Formula & Symmetry & Case & Functional & Remark & ΔE_sub [eV] \\
\hline
In5AlPSb5 & P1 & Ga_In (site 2 of 5), 1/20 substitution & PBEsol & - & 0.10 \\
V3S4 & P63/m & Br substituting for S (4-fold site), 1 in 16 & PBEsol & - & 0.85 \\
SrPdPt2O6 & Cmmm & Ni_Pd, 1/4 substitution & HSE06 & doubtful: it includes the strain energy of another functional's geometry & -0.74 \\
BaMnGa2Ge & P2/m & Cd_Ga, 1/12 substitution & r2SCAN & - & 0.46 \\
Ti6VRh5 & C2/m & Au substituting for Rh (next to 4 Rh, 8 Ti and 2 V), 1 in 15 & PBEsol & - & 1.31 \\
Nb5Te4 & I4/m & B_Te, 1/12 substitution & rev-vdW-DF2 & doubtful: it includes the strain energy of another functional's geometry & 0.92 \\
Ba5V5O14 & P-3m1 & Y substituting for Ba (9-fold site), 1 in 5 & PBEsol & - & 0.85 \\
Y2Co12P7 & P-6 & Ta substituting for Y (15-fold site), 1 in 4 & r2SCAN+rVV10 & doubtful: it includes the strain energy of another functional's geometry & 1.77 \\
Pt2Ge & P31m & Nb_Pt (11-fold site), 1/18 substitution & PBEsol & - & 0.13 \\
ordered Hf0.25Ti0.75Ge0.5Si1.5 & C2 & As_Ge (10-fold site), 1/6 substitution & r2SCAN+SOC & doubtful: it includes the strain energy of another functional's geometry & -0.41 \\
Mo3P (trimolybdenum phosphide) & C2 & As_P, 1/8 substitution & r2SCAN & - & 1.34 \\
Cd6S5Se & P2/m & Br_S (site 3 of 3), 1/10 substitution & vdW-DF2 & doubtful: it includes the strain energy of another functional's geometry & -0.70 \\
TaIr3Al2 & P4/mmm & Ni_Al, 1/8 substitution & HSE06 & doubtful: it includes the strain energy of another functional's geometry & 2.34 \\
MgYZn & P31m & Al_Mg, 1/9 substitution & PET-OMat-S (machine-learned potential) & - & -0.52 \\
Rb2Sb2SSe3 & P1 & I substituting for Se (site 1 of 3), 1 in 12 & PET-OMat-S (machine-learned potential) & - & 0.19 \\
In5GaP3As3 & Pm & Al substituting for In (site 2 of 5), 1 in 10 & r2SCAN & - & -0.63 \\